Calculated properties

| formula | space group | system | method | remark | result | expt. |
|---|---|---|---|---|---|---|
| F6GeMn | Fm-3m | gap: HSE06, wavelength: 193, thickness: 500 | r2SCAN+U with independent particles and HSE06's gap, where absorption reaches 1 per μm | 0.76 eV above the gap | E(α = 1 μm⁻¹) 5.71 eV | - |
| Mg2GeSiN4 | Pmn21 | - | G0W0 from r2SCAN (with r2SCAN's spin-orbit coupling added) | - | theoretical minimum direct band gap (G0W0+SOC) 4.54 eV; theoretical ΔEg (direct minus fundamental, SOC-corrected G0W0) 0.00 eV | - |
| Bi2O5Ti (310) surface | Cmc21 | - | DFT (r2SCAN) | - | VBM depth below vacuum 7.01 eV | - |
| Fe6Ga3Mn | P21/m | - | DFT (r2SCAN) | - | ρ_calc 7.84 g/cc; energy relative to competing phases 94 meV per atom; cohesive energy Ec 4.03 eV atom⁻¹; electronic density of states at the Fermi level N(EF) 0.45 per eV per atom | - |
| calcium metaniobate | Pc | - | r2SCAN+U | - | magnetization M 0.00 μB/atom | - |
| ScCu2Al | Fm-3m | - | DFT (r2SCAN) | - | current spin polarization (I_maj − I_min)/(I_maj + I_min) 0.00 %; lowest plasma frequency ωp along any direction 5.16 eV; ħω_p (largest principal component) 5.16 eV; resistivity × mean free path (ρλ) 12.4 10⁻¹⁶ Ω m²; (ρλ)_min (best transport axis) 12.4 10⁻¹⁶ Ω m²; resistivity × electron MFP, worst axis 12.4 10⁻¹⁶ Ω m² | - |
| Ga2O4V | P4122 | temperature: 300 | r2SCAN+U | without scattering by spins | largest principal value of the r2SCAN+U BTE lattice thermal conductivity tensor at 300 K 27.14 W/m·K; orientation-averaged κph at 300 K with all elements monoisotopic (Boltzmann transport, r2SCAN with a Hubbard U correction) 26.93 W/m·K; r2SCAN+U phonon thermal conductivity in the a direction at 300 K from Boltzmann transport theory 26.47 W/m·K; κ_lat,b (300 K, BTE, r²SCAN+U) 26.47 W/m·K; phonon thermal conductivity in the c direction at 300 K from the BTE with r2SCAN+U force constants 27.14 W/m·K | - |
| As3Ge2Mg2P | C2 | - | DD-RSH-CAM with spin-orbit coupling | - | theoretical lowest direct band-to-band transition energy minus band gap in DD-RSH-CAM 0.00 eV | - |
| monazite-type anhydrous calcium sulfate | - | - | hybrid DFT (HSE06) | - | theoretical bandgap 8.21 eV | - |
| Zr5Al3C | P63/mcm | (11-20) surface | DFT (r2SCAN) | - | surface energy 1.85 J/m² | - |
| geikielite (magnesium titanium trioxide) | - | - | r2SCANh | - | theoretical bandgap 5.02 eV | band gap = 3.7 eV (geikielite) |
| CuHgSe2 | I-42d | - | hybrid DFT (HSE06) | - | formation energy -0.17 eV atom⁻¹ | - |
| Cu2Ga2TeSe3 | C2 | - | Boltzmann equation in r2SCAN+rVV10 | - | fractional contribution of intermode tunnelling to κph at T = 300 K from the phonon Boltzmann equation in r2SCAN 1.00 %; highest-to-lowest directional ratio of lattice thermal conductivity κl at 300 K obtained by solving the BTE with r2SCAN force constants 1.16; 300 K lattice thermal conductivity (LTC) in the lowest-κ direction from r2SCAN Boltzmann transport calculations 7.06 W/m·K; r2SCAN BTE mode-averaged phonon linewidth normalized by frequency at 300 K 1.70 %; isotropic average of the lattice thermal conductivity tensor at 300 K (Boltzmann transport, r2SCAN meta-GGA) 7.74 W/m·K | - |
| K3Ta2O7 | I4/mmm | - | DFT (r2SCAN) | - | volume per atom 14.5 A^3/atom | - |
| CoNbV | Amm2 | - | r2SCAN, from the optical spectrum | - | intraband plasma energy ħω_p 1.66 eV | - |
| Al2AuTh | Cmcm | spin-orbit: if heavy | Ziman's formula (on r2SCAN's electron-phonon coupling, with PBEsol's spin-orbit correction) | - | temperature coefficient of the phonon-limited resistivity at 300 K 0.358 % per K | - |
| post-perovskite CaO3Pt | - | - | hybrid DFT (HSE06) | - | theoretical bandgap 3.09 eV | - |
| La4Sb2Te | I-42d | - | r2SCAN+rVV10 | - | ρ_calc 6.86 g/cc; energy relative to competing phases 36 meV per atom; cohesive energy Ec 4.99 eV atom⁻¹; electronic density of states at the Fermi level N(EF) 0.97 per eV per atom | - |
| C2TaZr2 | P-3m1 | - | DFT (r2SCAN) | - | ρ_calc 8.82 g/cc; energy relative to competing phases 106 meV per atom; cohesive energy Ec 7.67 eV atom⁻¹; electronic density of states at the Fermi level N(EF) 0.51 per eV per atom | - |
| Tl2MnSnTe4 | I-42m | - | r2SCAN+rVV10 | - | formation energy -0.39 eV atom⁻¹ | - |
| Ge4Se3Te (310) surface | Pmn21 | - | r2SCAN+rVV10 | - | surface energy 0.34 J/m² | - |
| O6PaV3 | R3 | - | DFT (r2SCAN) | - | ρ_calc 6.91 g/cc; energy relative to competing phases 43 meV per atom; cohesive energy Ec 6.65 eV atom⁻¹ | - |
| B2Ir2Sc | Fddd | - | DFT (r2SCAN) | - | G 58 GPa; Young's modulus E 159 GPa | - |
| zircon-type LuVO4 | I41/amd | - | derived from AMSET without the carriers' screening of phonons (r2SCAN's bands fitted to HSE06's, with spin-orbit coupling), and from the phonons' Boltzmann equation (r2SCAN) | - | maximum n-type thermoelectric figure of merit at 900 K (κL scaled from 300 K) 0.088 | - |